Relaxed structures from a DFT study of interstitial Na at the 30° Shockley partial in Si (Fd-3m)

They can include metastable forms and reference structures, such as a clean host or a free molecule. Learned potentials proposed many of the starting structures, and made any amorphous part.

The defect in the dipole's cell (NaSi576, charge +1), relaxed in r2SCAN:
577
Lattice="20.5541 -18.8822 0.9265 19.5229 18.8822 -0.7957 0 0 15.3992" pbc="T T T"
Si 11.991 9.029 -0.317
Si 27.567 9.826 -0.265
Si 25.382 6.67 -0.176
Si 25.364 9.019 -0.184
Si 14.232 9.806 -0.201
Si 14.259 12.175 -0.18
Si 16.549 3.531 -0.084
Si 23.224 3.529 -0.071
Si 16.499 5.887 -0.15
Si 23.172 5.881 -0.124
Si 18.726 6.664 -0.122
Si 18.71 9.02 -0.136
Si 20.933 9.803 -0.133
Si 20.945 12.159 -0.104
Si 16.504 12.94 -0.116
Si 23.163 12.947 -0.131
Si 23.199 15.303 -0.065
Si 21.017 2.739 -0.046
Si 16.586 15.298 -0.033
Si 18.821 16.104 -0.014
Si 12.379 -0.411 0.14
Si 18.911 -0.398 0.082
Si 14.55 0.389 0.068
Si 21.115 0.386 0.062
Si 12.423 -2.778 0.265
Si 25.751 -2.745 0.253
Si 28.077 -6.666 0.404
Si 10.29 -6.035 0.435
Si 10.285 -3.726 0.436
Si 30.271 -3.469 0.441
Si 30.313 -5.854 0.506
Si 8.05 -6.726 0.555
Si 5.881 -2.773 0.671
Si 32.513 -2.734 0.848
Si 5.954 -0.392 0.848
Si 3.789 0.41 0.939
Na 34.95 -1.592 1.021
Si 39.556 -0.41 1.063
Si 37.361 0.388 1.107
Si 4.065 2.765 1.161
Si 6.334 3.53 1.242
Si 32.683 -0.311 1.253
Si 6.376 5.894 1.318
Si 33.11 3.614 1.432
Si 33.132 5.953 1.477
Si 8.625 6.646 1.518
Si 28.698 6.721 1.608
Si 28.688 9.058 1.631
Si 10.872 9.834 1.581
Si 9.187 -0.624 1.716
Si 10.95 2.694 1.68
Si 30.891 2.908 1.653
Si 13.135 5.879 1.681
Si 26.504 5.898 1.738
Si 15.358 9.029 1.739
Si 13.173 3.516 1.762
Si 26.544 3.545 1.789
Si 19.843 5.878 1.812
Si 15.367 6.666 1.76
Si 22.06 6.662 1.801
Si 22.04 9.014 1.789
Si 17.592 9.803 1.785
Si 24.255 9.798 1.751
Si 24.257 12.146 1.776
Si 17.615 12.163 1.815
Si 19.844 12.947 1.832
Si 28.795 -0.379 1.945
Si 24.472 0.391 1.94
Si 17.678 2.743 1.863
Si 24.346 2.745 1.853
Si 19.895 3.524 1.868
Si 19.9 15.303 1.905
Si 22.122 16.106 1.885
Si 15.595 -0.4 2.042
Si 22.268 -0.401 1.977
Si 11.246 0.368 2.036
Si 17.799 0.391 2.004
Si 17.963 -16.12 2.093
Si 20.19 -15.322 2.075
Si 20.239 -12.963 2.148
Si 20.175 -3.535 2.113
Si 15.725 -2.754 2.128
Si 22.392 -2.753 2.119
Si 15.822 -12.156 2.201
Si 22.469 -12.179 2.166
Si 15.822 -9.807 2.227
Si 22.485 -9.819 2.196
Si 18.038 -9.025 2.191
Si 24.717 -9.041 2.244
Si 18.015 -6.672 2.179
Si 24.704 -6.679 2.223
Si 13.571 -5.905 2.241
Si 20.232 -5.89 2.169
Si 13.527 -3.552 2.191
Si 26.888 -3.527 2.223
Si 11.388 -9.063 2.347
Si 26.936 -5.891 2.303
Si 9.172 -2.884 2.327
Si 29.11 -2.702 2.311
Si 30.818 0.665 2.298
Si 29.196 -9.854 2.403
Si 11.376 -6.726 2.37
Si 31.442 -6.666 2.468
Si 6.945 -5.956 2.499
Si 6.964 -3.618 2.546
Si 33.696 -5.926 2.666
Si 7.258 0.366 2.696
Si 33.735 -3.568 2.779
Si 36.09 -2.86 2.942
Si 2.72 -0.407 2.857
Si 0.529 0.4 2.909
Si 36.307 -0.424 3.088
Si 34.098 0.383 3.121
Si 7.478 2.707 3.15
Si 34.198 2.765 3.304
Si 32.026 6.721 3.423
Si 9.748 3.433 3.536
Si 9.752 5.824 3.478
Si 29.784 6.039 3.548
Si 11.991 9.027 3.535
Si 29.782 3.733 3.553
Si 11.987 6.647 3.579
Si 27.582 9.811 3.584
Si 14.317 2.736 3.728
Si 27.647 2.773 3.716
Si 16.494 5.882 3.701
Si 23.182 5.881 3.723
Si 18.721 6.661 3.728
Si 25.392 6.674 3.671
Si 18.71 9.018 3.712
Si 25.37 9.023 3.665
Si 14.231 9.806 3.654
Si 20.933 9.802 3.717
Si 14.253 12.175 3.685
Si 20.952 12.159 3.745
Si 23.173 12.949 3.717
Si 27.679 0.405 3.848
Si 21.024 2.74 3.802
Si 16.542 3.525 3.767
Si 23.232 3.527 3.776
Si 16.507 12.914 3.759
Si 23.223 15.306 3.781
Si 18.953 -0.396 3.92
Si 25.511 -0.398 3.917
Si 14.438 0.386 3.949
Si 21.157 0.388 3.9
Si 16.611 15.261 3.916
Si 18.823 16.104 3.854
Si 21.277 -16.114 3.993
Si 16.882 -15.315 4.04
Si 23.52 -15.321 4.019
Si 19.054 -2.75 4.027
Si 12.226 -0.429 4.046
Si 16.917 -12.957 4.107
Si 23.576 -12.961 4.094
Si 19.137 -12.172 4.082
Si 19.144 -9.815 4.112
Si 21.368 -9.033 4.117
Si 21.348 -6.677 4.103
Si 16.903 -5.891 4.104
Si 23.573 -5.898 4.133
Si 16.847 -3.539 4.052
Si 23.518 -3.542 4.068
Si 12.416 -2.774 4.122
Si 25.736 -2.745 4.111
Si 25.818 -12.187 4.16
Si 12.509 -9.831 4.243
Si 25.841 -9.82 4.183
Si 14.714 -9.028 4.162
Si 14.693 -6.679 4.154
Si 28.081 -9.041 4.301
Si 28.087 -6.661 4.254
Si 10.246 -5.914 4.291
Si 10.227 -3.554 4.298
Si 30.334 -3.456 4.294
Si 8.047 -6.725 4.407
Si 30.326 -5.844 4.354
Si 5.924 -2.792 4.513
Si 6.135 -0.43 4.635
Si 32.615 -2.736 4.681
Si 3.928 0.393 4.742
Si 30.919 0.62 4.743
Si 32.971 -0.403 5.025
Si 39.502 -0.408 4.957
Si 37.316 0.414 5.047
Si 4.085 2.757 5
Si 6.348 3.521 5.076
Si 6.385 5.889 5.159
Si 33.13 3.614 5.252
Si 33.14 5.953 5.321
Si 30.927 2.876 5.379
Si 8.631 6.646 5.364
Si 10.873 9.84 5.432
Si 10.922 2.68 5.545
Si 13.126 5.867 5.535
Si 28.692 6.729 5.51
Si 28.687 9.064 5.506
Si 13.158 3.5 5.616
Si 26.536 3.549 5.641
Si 26.498 5.901 5.595
Si 15.36 6.656 5.611
Si 22.062 6.66 5.647
Si 15.357 9.019 5.589
Si 22.04 9.012 5.637
Si 17.595 9.786 5.64
Si 24.255 9.795 5.6
Si 24.254 12.143 5.63
Si 28.971 -0.359 5.7
Si 17.682 2.745 5.71
Si 24.34 2.746 5.712
Si 19.899 3.525 5.715
Si 19.846 5.878 5.658
Si 17.625 12.14 5.676
Si 19.85 12.944 5.68
Si 22.139 16.107 5.728
Si 15.63 -0.4 5.846
Si 17.826 0.392 5.825
Si 24.435 0.392 5.837
Si 19.918 15.302 5.757
Si 20.188 -15.313 5.933
Si 22.24 -0.402 5.858
Si 17.958 -16.1 5.955
Si 20.237 -12.956 6.001
Si 15.826 -12.153 6.046
Si 22.467 -12.171 6.019
Si 22.486 -9.812 6.046
Si 18.038 -9.024 6.042
Si 18.013 -6.672 6.032
Si 20.229 -5.891 6.022
Si 13.534 -3.555 6.04
Si 20.171 -3.537 5.966
Si 15.73 -2.754 5.969
Si 22.386 -2.754 5.973
Si 11.091 0.349 5.986
Si 15.823 -9.804 6.077
Si 24.72 -9.033 6.095
Si 24.712 -6.67 6.072
Si 13.576 -5.907 6.083
Si 26.946 -5.879 6.149
Si 26.91 -3.512 6.067
Si 29.146 -2.69 6.14
Si 11.388 -9.066 6.172
Si 11.38 -6.73 6.171
Si 29.2 -9.853 6.252
Si 31.443 -6.659 6.321
Si 9.147 -2.873 6.304
Si 6.939 -5.96 6.354
Si 6.948 -3.623 6.424
Si 33.689 -5.904 6.527
Si 33.73 -3.536 6.616
Si 7.094 0.395 6.649
Si 35.992 -2.767 6.704
Si 2.786 -0.405 6.655
Si 0.594 0.401 6.721
Si 36.15 -0.401 6.933
Si 9.144 -0.621 6.96
Si 33.943 0.425 7.035
Si 7.45 2.725 7.02
Si 34.159 2.787 7.162
Si 9.745 5.83 7.331
Si 32.028 6.719 7.268
Si 9.734 3.442 7.392
Si 29.844 3.553 7.383
Si 29.829 5.912 7.387
Si 11.984 6.648 7.43
Si 11.992 9.028 7.383
Si 27.567 9.827 7.436
Si 25.381 6.671 7.525
Si 25.364 9.019 7.516
Si 14.233 9.805 7.5
Si 14.261 12.172 7.523
Si 27.838 0.422 7.638
Si 14.33 2.736 7.575
Si 27.656 2.767 7.558
Si 16.549 3.53 7.616
Si 23.223 3.53 7.629
Si 16.499 5.886 7.551
Si 23.172 5.881 7.576
Si 18.728 6.657 7.58
Si 18.714 9.01 7.566
Si 20.935 9.8 7.568
Si 20.948 12.156 7.597
Si 16.504 12.944 7.588
Si 23.166 12.946 7.569
Si 23.208 15.302 7.636
Si 25.627 -0.396 7.734
Si 21.016 2.739 7.654
Si 16.57 15.303 7.668
Si 18.81 16.106 7.685
Si 21.294 -16.112 7.836
Si 12.38 -0.411 7.839
Si 18.91 -0.398 7.782
Si 14.551 0.389 7.767
Si 21.114 0.386 7.762
Si 16.86 -15.31 7.898
Si 23.534 -15.321 7.859
Si 23.583 -12.962 7.937
Si 19.133 -12.17 7.934
Si 16.838 -3.537 7.904
Si 23.527 -3.536 7.914
Si 19.046 -2.751 7.879
Si 16.909 -12.952 7.96
Si 25.825 -12.192 8.004
Si 19.146 -9.814 7.962
Si 25.845 -9.823 8.03
Si 14.707 -9.03 8.012
Si 21.37 -9.031 7.968
Si 14.682 -6.681 8.006
Si 21.353 -6.674 7.952
Si 16.893 -5.89 7.956
Si 23.58 -5.893 7.981
Si 12.424 -2.778 7.965
Si 25.752 -2.745 7.954
Si 12.494 -9.816 8.092
Si 28.083 -9.04 8.148
Si 28.086 -6.659 8.103
Si 10.29 -6.034 8.134
Si 10.286 -3.726 8.135
Si 30.326 -3.444 8.146
Si 30.321 -5.836 8.205
Si 8.05 -6.724 8.255
Si 5.888 -2.773 8.371
Si 32.596 -2.715 8.535
Si 5.959 -0.392 8.546
Si 3.796 0.412 8.636
Si 39.558 -0.408 8.762
Si 37.369 0.404 8.803
Si 4.069 2.767 8.86
Si 6.336 3.532 8.941
Si 32.814 -0.371 8.972
Si 6.378 5.897 9.018
Si 33.112 3.615 9.127
Si 33.133 5.953 9.175
Si 8.627 6.649 9.218
Si 28.698 6.721 9.308
Si 28.688 9.059 9.331
Si 10.875 9.84 9.279
Si 9.188 -0.624 9.415
Si 10.95 2.694 9.38
Si 30.904 2.881 9.35
Si 13.135 5.879 9.381
Si 26.504 5.897 9.437
Si 15.358 9.028 9.439
Si 13.173 3.516 9.462
Si 26.544 3.545 9.488
Si 19.844 5.876 9.514
Si 15.367 6.666 9.46
Si 22.06 6.661 9.502
Si 22.041 9.013 9.489
Si 17.593 9.798 9.484
Si 24.256 9.797 9.451
Si 24.259 12.146 9.476
Si 17.617 12.155 9.508
Si 19.844 12.948 9.529
Si 28.824 -0.376 9.643
Si 24.473 0.391 9.64
Si 17.678 2.743 9.563
Si 24.347 2.745 9.553
Si 19.895 3.523 9.569
Si 19.904 15.305 9.595
Si 22.126 16.107 9.58
Si 15.595 -0.4 9.742
Si 22.268 -0.401 9.678
Si 11.247 0.368 9.736
Si 17.799 0.39 9.704
Si 17.968 -16.109 9.789
Si 20.194 -15.314 9.774
Si 20.242 -12.958 9.847
Si 20.175 -3.535 9.812
Si 15.725 -2.754 9.828
Si 22.391 -2.753 9.818
Si 22.472 -12.176 9.865
Si 15.82 -12.148 9.898
Si 15.821 -9.801 9.926
Si 22.487 -9.817 9.895
Si 18.038 -9.023 9.89
Si 24.719 -9.039 9.943
Si 18.015 -6.671 9.878
Si 24.707 -6.677 9.922
Si 13.571 -5.905 9.941
Si 20.232 -5.889 9.868
Si 13.527 -3.552 9.891
Si 26.898 -3.526 9.919
Si 11.388 -9.063 10.046
Si 26.938 -5.889 10.001
Si 9.174 -2.883 10.027
Si 29.121 -2.702 9.999
Si 30.883 0.62 9.953
Si 29.2 -9.851 10.102
Si 11.376 -6.725 10.069
Si 31.449 -6.659 10.163
Si 6.946 -5.956 10.2
Si 6.967 -3.618 10.247
Si 33.699 -5.907 10.362
Si 33.744 -3.543 10.44
Si 7.259 0.367 10.396
Si 36.013 -2.773 10.51
Si 2.73 -0.407 10.553
Si 0.544 0.403 10.599
Si 36.286 -0.416 10.705
Si 34.125 0.394 10.811
Si 7.479 2.708 10.85
Si 34.2 2.774 11
Si 32.025 6.722 11.119
Si 9.749 3.434 11.236
Si 29.788 3.722 11.241
Si 9.753 5.826 11.177
Si 29.786 6.03 11.243
Si 11.992 9.03 11.233
Si 11.988 6.649 11.278
Si 27.582 9.812 11.284
Si 14.316 2.736 11.428
Si 27.65 2.772 11.414
Si 16.494 5.882 11.401
Si 23.182 5.881 11.424
Si 18.721 6.661 11.429
Si 25.392 6.674 11.371
Si 18.71 9.018 11.412
Si 25.37 9.023 11.365
Si 14.23 9.813 11.353
Si 20.933 9.803 11.416
Si 14.252 12.184 11.376
Si 20.951 12.16 11.443
Si 16.503 12.93 11.435
Si 23.173 12.949 11.417
Si 27.69 0.404 11.539
Si 21.025 2.74 11.502
Si 16.542 3.525 11.468
Si 23.232 3.527 11.476
Si 16.588 15.285 11.469
Si 23.222 15.307 11.479
Si 18.813 16.105 11.533
Si 18.953 -0.396 11.62
Si 25.519 -0.398 11.613
Si 14.438 0.386 11.649
Si 21.157 0.388 11.6
Si 21.283 -16.111 11.689
Si 16.881 -15.298 11.73
Si 23.524 -15.318 11.718
Si 19.054 -2.75 11.727
Si 12.226 -0.429 11.746
Si 23.578 -12.959 11.793
Si 16.917 -12.945 11.803
Si 19.139 -12.167 11.78
Si 19.146 -9.811 11.811
Si 21.37 -9.031 11.816
Si 21.349 -6.675 11.802
Si 16.903 -5.891 11.804
Si 23.574 -5.897 11.831
Si 16.847 -3.539 11.752
Si 23.519 -3.541 11.765
Si 12.417 -2.774 11.822
Si 25.738 -2.745 11.804
Si 25.82 -12.185 11.86
Si 12.509 -9.83 11.942
Si 25.843 -9.818 11.882
Si 14.714 -9.026 11.862
Si 14.693 -6.678 11.855
Si 28.084 -9.039 11.999
Si 28.09 -6.66 11.952
Si 10.246 -5.914 11.992
Si 30.328 -5.841 12.049
Si 10.227 -3.554 11.999
Si 30.339 -3.453 11.985
Si 8.048 -6.725 12.107
Si 5.924 -2.791 12.213
Si 6.136 -0.429 12.335
Si 32.624 -2.73 12.356
Si 3.929 0.393 12.442
Si 30.923 0.619 12.408
Si 39.521 -0.409 12.643
Si 37.349 0.44 12.633
Si 32.974 -0.397 12.696
Si 4.086 2.757 12.7
Si 6.349 3.521 12.776
Si 33.127 3.624 12.942
Si 6.386 5.89 12.859
Si 33.138 5.96 13.019
Si 30.929 2.869 13.07
Si 8.632 6.647 13.063
Si 10.875 9.843 13.13
Si 10.922 2.681 13.245
Si 13.126 5.869 13.234
Si 28.694 6.726 13.205
Si 28.688 9.062 13.204
Si 13.158 3.501 13.316
Si 26.537 3.548 13.337
Si 26.499 5.9 13.294
Si 15.36 6.659 13.31
Si 22.062 6.661 13.347
Si 15.356 9.022 13.286
Si 22.04 9.014 13.337
Si 17.591 9.798 13.334
Si 24.254 9.796 13.3
Si 24.253 12.144 13.33
Si 28.981 -0.354 13.392
Si 17.683 2.744 13.409
Si 24.341 2.745 13.41
Si 19.898 3.525 13.416
Si 19.845 5.879 13.359
Si 17.619 12.157 13.359
Si 19.848 12.947 13.376
Si 19.906 15.304 13.443
Si 22.131 16.107 13.423
Si 15.63 -0.401 13.546
Si 17.826 0.392 13.525
Si 24.437 0.392 13.532
Si 17.965 -16.083 13.637
Si 20.196 -15.306 13.628
Si 22.242 -0.403 13.556
Si 20.241 -12.951 13.699
Si 15.827 -12.151 13.746
Si 22.47 -12.168 13.718
Si 22.487 -9.81 13.745
Si 18.039 -9.024 13.742
Si 18.013 -6.671 13.732
Si 20.23 -5.89 13.721
Si 13.534 -3.555 13.74
Si 20.172 -3.536 13.665
Si 15.73 -2.754 13.669
Si 22.387 -2.754 13.671
Si 11.09 0.349 13.686
Si 15.824 -9.803 13.778
Si 24.721 -9.032 13.794
Si 24.712 -6.67 13.771
Si 13.576 -5.908 13.784
Si 26.946 -5.88 13.846
Si 26.905 -3.513 13.762
Si 29.138 -2.688 13.823
Si 11.388 -9.066 13.872
Si 11.38 -6.73 13.871
Si 29.201 -9.851 13.951
Si 31.445 -6.654 14.016
Si 9.146 -2.873 14.005
Si 6.938 -5.959 14.054
Si 6.946 -3.622 14.125
Si 33.692 -5.893 14.225
Si 33.729 -3.519 14.303
Si 36.051 -2.78 14.303
Si 2.783 -0.405 14.354
Si 0.59 0.402 14.418
Si 7.093 0.395 14.35
Si 36.205 -0.34 14.51
Si 9.142 -0.621 14.66
Si 33.925 0.457 14.691
Si 7.449 2.725 14.72
Si 34.156 2.809 14.855
Si 9.745 5.83 15.031
Si 32.028 6.719 14.969
Si 9.733 3.442 15.092
Si 29.841 3.553 15.072
Si 29.828 5.913 15.084
Si 11.984 6.649 15.129
Si 27.837 0.423 15.328
Si 14.33 2.736 15.274
Si 27.654 2.768 15.256
Si 25.626 -0.396 15.43
Si 21.291 -16.112 15.535
Si 16.867 -15.316 15.593
Si 23.532 -15.322 15.559
Si 23.581 -12.963 15.637
Si 19.134 -12.171 15.633
Si 16.839 -3.537 15.604
Si 23.526 -3.536 15.614
Si 19.046 -2.751 15.579
Si 16.911 -12.957 15.659
Si 25.824 -12.194 15.704
Si 19.146 -9.814 15.662
Si 25.841 -9.826 15.729
Si 14.708 -9.032 15.713
Si 21.37 -9.031 15.668
Si 14.683 -6.682 15.707
Si 21.353 -6.674 15.652
Si 16.893 -5.891 15.656
Si 23.579 -5.893 15.68
Si 12.494 -9.817 15.793
Si 28.079 -9.045 15.848
